{"formula": "K2MgGeS4", "sg": "C2", "xc": "SevenNet-l3i5 (machine-learned potential)", "lowest q = 0 optical phonon frequency ν_opt (minus sign if imaginary) [cm^-1]": 57.70}
{"formula": "Na2TlInS4", "sg": "#10", "case": "neutral v_{Tl}, supercell of 32 atoms", "xc": "CAM-B3LYP", "net spin magnetic moment per cell [μ_B]": 3, "largest local magnetic moment (spin contribution) [μ_B]": 0.302}
{"formula": "Cs5CuBi2", "sg": "#166", "case": "neutral v_{Bi}, supercell of 32 atoms", "xc": "WC", "remark": "doubtful", "net spin magnetic moment per cell [μ_B]": 0.500, "largest local magnetic moment (spin contribution) [μ_B]": 0.019}
{"formula": "Ti2MoAl5", "sg": "#123", "case": "neutral Ti_{Al} (next to 8 Al and 4 Mo), supercell of 32 atoms", "xc": "LDA", "electronic density of states near the Fermi level (within about 0.4 eV) [states/eV per atom]": 0.734}
{"formula": "Pd8SbP2(100) slab", "sg": "#12", "case": "3.5 Å thick film", "xc": "r2SCAN+SOC", "remark": "doubtful: it includes the strain energy of another functional's geometry", "specific surface energy [J m-2]": 1.37}
{"formula": "MnNiSe4", "sg": "#12", "xc": "HSE06", "remark": "doubtful", "total magnetic moment per atom [μB/atom]": 0.43}
{"formula": "VWIrRh5", "sg": "#38", "xc": "rVV10", "electronic density of states near the Fermi level (within about 0.4 eV) [states/eV per atom]": 0.691}
{"formula": "ScZrZn2", "sg": "#225", "xc": "HSE06", "remark": "doubtful: it includes the strain energy of another functional's geometry", "ΔEf [eV per atom]": -0.32}
{"formula": "La3Zn2Al", "sg": "P4/mmm", "xc": "PBEsol", "ΔEf [eV per atom]": -0.29}
{"formula": "Cs2Tl3Cl5(010) slab", "sg": "#12", "case": "4.6 Å thick film", "xc": "optB88-vdW", "VBM depth below vacuum [eV]": 5.33}
{"formula": "KRuPb2O6", "sg": "#14", "xc": "PBEsol", "lowest q = 0 optical phonon frequency ν_opt (minus sign if imaginary) [cm^-1]": -46.84}
{"formula": "MoPtNi2", "sg": "#62", "case": "neutral Mo_{Ni} (site 2 of 2), supercell of 32 atoms", "xc": "r2SCAN", "average outward displacement of the defect's nearest neighbors [angstrom]": 0.033, "largest atomic shift in the host crystal [angstrom]": 0.079}
{"formula": "Ag3Zn3In(0001) slab", "sg": "#176", "case": "11.6 Å thick film", "xc": "PBEsol", "specific surface energy [J m-2]": 0.82}
{"formula": "NbMo5CN5", "sg": "Pm", "xc": "MS-B86bl", "electronic density of states near the Fermi level (within about 0.4 eV) [states/eV per atom]": 0.430}
{"formula": "Rh4Pd", "sg": "Immm", "xc": "r2SCAN", "mean atomic volume [Å³ per atom]": 13.9}
{"formula": "Ba2AlTe4", "sg": "P21/m", "xc": "vdW-DF3-opt2", "remark": "doubtful: the k-points may have missed a band edge, or a crossing of bands", "electronic density of states near the Fermi level (within about 0.4 eV) [states/eV per atom]": 0.050}